r2SCAN+rVV10 gives zinc-blende ZnS(110) with one H2S per top-layer Zn, one in three split into SH and H, with adsorbed ZrCl4 (molecularly adsorbed at 0.82 per nm²) (remark: at best metastable, as a reacted form is lower in r2SCAN+rVV10) a minimum Zr-S distance between adsorbate Zr and surface S of 2.79 Å, a minimum H-bond length, surface S-H···Cl (H···acceptor distance) of 2.37 Å and a largest-magnitude change in Zr-Cl bond length on adsorption (signed) of 0.057 Å.